Bi3SbS6 (Cmc21) by PBEsol => enthalpy of formation -0.3 eV/atom